Compound  Space group  Functional  Magnetization M [Bohr magnetons per atom]
SrZnNiF6  P-31c  r2SCAN+U  0.2
hexagonal RbMnCl<sub>3</sub>  P6<sub>3</sub>/mmc  r2SCAN+U+rVV10  0.0
CoFeF<sub>6</sub>  P-1  r2SCAN+U  0.1
HfZr<sub>2</sub>Fe<sub>4</sub>As<sub>4</sub>  Pm  r2SCAN  0.0
Hf2V3Mn  R-3m  r2SCAN  0.3
Sr3Ce2UP6  C2/m  r2SCAN+rVV10  0.0
KScNpCl6  C2/c  r2SCAN+U  0.6
Mo2Cr21C6  Fm-3m  r2SCAN  0.0
Fe<sub>2</sub>Ni<sub>7</sub>Zn<sub>2</sub>  P-1  r2SCAN  0.9
MnRh4AgGa2  P4/mmm  r2SCAN  0.0
CrVCl<sub>4</sub>  C2/c  r2SCAN+U  0.0
Na<sub>2</sub>PbUS<sub>4</sub>  P2/m  r2SCAN  0.0